Task: estimate the AM05 result for AuPt (No. 166).
Answer: D(E) averaged from about 0.2 eV below to about 0.2 eV above EF 0.601 states/eV per atom and average Fermi velocity 6.342 10⁵ m/s

Task: estimate the r2SCAN+D3(BJ) result for AsP (No. 164) (at a pressure of 4 GPa).
Answer: D(E) averaged from about 0.2 eV below to about 0.2 eV above EF 0.148 states/eV per atom and average Fermi velocity 8.167 10⁵ m/s

Task: estimate the PBEsol result for NbVGe4 (No. 12).
Answer: D(E) averaged from about 0.2 eV below to about 0.2 eV above EF 0.373 states/eV per atom, modulus of rigidity (Hill average) 117.4 GPa, VRH-averaged elastic modulus E 279.6 GPa, Poisson's ratio from the Hill-averaged bulk and shear moduli 0.191, longitudinal wave velocity of the polycrystalline aggregate 6.224 km s⁻¹ and polycrystalline transverse sound velocity 3.848 km s⁻¹

Task: estimate the r2SCAN result for MoP2 (No. 36) ((100)-plane biaxial strain: +2%, cell clamped out of plane).
Answer: D(E) averaged from about 0.2 eV below to about 0.2 eV above EF 0.158 states/eV per atom, strain energy 16.24 meV per atom and average in-plane stress (σxx + σyy)/2 (tensile > 0) 8.372 GPa

Task: estimate the optPBE-vdW result for TaS2 (No. 166) (-2.4% [1-100] uniaxial strain).
Answer: D(E) averaged from about 0.2 eV below to about 0.2 eV above EF 0.514 states/eV per atom, average Fermi velocity 5.104 10⁵ m/s, strain energy 5.699 meV per atom and σ (uniaxial, tension positive) -3.663 GPa

Q: What does PBEsol give for Zn5Au (No. 189) (under biaxial strain of -1% in the (0001) plane)?
A: The D(E) averaged from about 0.2 eV below to about 0.2 eV above EF is 0.202 states/eV per atom, the strain energy is 1.974 meV per atom and the average in-plane stress (σxx + σyy)/2 (tensile > 0) is -1.889 GPa.

Task: estimate the PBEsol result for SnAgPdHf (No. 216) (at the lattice parameters of HfPdAgAl).
Answer: D(E) averaged from about 0.2 eV below to about 0.2 eV above EF 0.324 states/eV per atom and average Fermi velocity 7.129 10⁵ m/s

Q: What does MS1 give for CdSnSeTe (No. 6) (at the lattice parameters of SnGeSeTe)?
A: The D(E) averaged from about 0.2 eV below to about 0.2 eV above EF is 0.203 states/eV per atom and the average Fermi velocity is 6.365 10⁵ m/s.

Task: estimate the HISS+SOC result for ZnNiLaGe2 (No. 119).
Answer: D(E) averaged from about 0.2 eV below to about 0.2 eV above EF 0.200 states/eV per atom

Task: estimate the optB86b-vdW result for InAgAu4 (No. 12) (-0.8% [001] uniaxial strain).
Answer: D(E) averaged from about 0.2 eV below to about 0.2 eV above EF 0.307 states/eV per atom

Q: What does LDA give for C15 ZrCo2 (Fd-3m) (+1.6% uniaxial strain along [001])?
A: The D(E) averaged from about 0.2 eV below to about 0.2 eV above EF is 1.185 states/eV per atom, the strain energy is 2.207 meV per atom and the σ (uniaxial, tension positive) is 3.410 GPa.

Task: estimate the TPSS result for InHf2C MAX phase (at a pressure of 8 GPa).
Answer: D(E) averaged from about 0.2 eV below to about 0.2 eV above EF 0.243 states/eV per atom

Task: estimate the optPBE-vdW result for Ge4C (No. 160) (under biaxial strain of +1% in the (0001) plane).
Answer: D(E) averaged from about 0.2 eV below to about 0.2 eV above EF 0.109 states/eV per atom

Task: estimate the LDA+SOC result for HfRh2Ni (P4/mmm).
Answer: D(E) averaged from about 0.2 eV below to about 0.2 eV above EF 1.047 states/eV per atom

Q: What does WC give for ZrSe (No. 129) (at the lattice parameters of ZrS)?
A: The D(E) averaged from about 0.2 eV below to about 0.2 eV above EF is 0.639 states/eV per atom.

Task: estimate the r2SCAN-L result for NiSiP (F-43m) (on the lattice of NiAlP).
Answer: D(E) averaged from about 0.2 eV below to about 0.2 eV above EF 0.535 states/eV per atom, average Fermi velocity 5.554 10⁵ m/s and maximum atom-resolved spin moment 0.001 μB

Q: What does HSE06 give for TaSi2 (No. 70) (under +6.75% shear between [100] and [001])?
A: The D(E) averaged from about 0.2 eV below to about 0.2 eV above EF is 0.198 states/eV per atom, the strain energy is 32.24 meV per atom and the σ_shear is 10.24 GPa.

Q: What does HSE06 give for InBPSb (No. 160)?
A: The D(E) averaged from about 0.2 eV below to about 0.2 eV above EF is 0.189 states/eV per atom.

Task: estimate the WC result for AuCu (No. 164).
Answer: D(E) averaged from about 0.2 eV below to about 0.2 eV above EF 0.318 states/eV per atom and average Fermi velocity 10.52 10⁵ m/s

Task: estimate the LDA result for Sn2Pd3Ca2 (No. 160).
Answer: D(E) averaged from about 0.2 eV below to about 0.2 eV above EF 0.554 states/eV per atom

Q: What does r2SCAN give for NbTiSiC (No. 187)?
A: The D(E) averaged from about 0.2 eV below to about 0.2 eV above EF is 0.524 states/eV per atom.

Q: What does AM05 give for AlRh2Mg (No. 225)?
A: The D(E) averaged from about 0.2 eV below to about 0.2 eV above EF is 0.287 states/eV per atom and the average Fermi velocity is 8.135 10⁵ m/s.

Q: What does r2SCAN+SOC give for AlTi5 (No. 65)?
A: The D(E) averaged from about 0.2 eV below to about 0.2 eV above EF is 1.183 states/eV per atom.

Task: estimate the PBEsol+SOC result for PdNiFe2 (No. 65) (at the lattice parameters of Fe2PtPd).
Answer: D(E) averaged from about 0.2 eV below to about 0.2 eV above EF 0.766 states/eV per atom, maximum atom-resolved spin moment 2.873 μB and highest atom-resolved orbital moment mL in absolute value 0.070 μB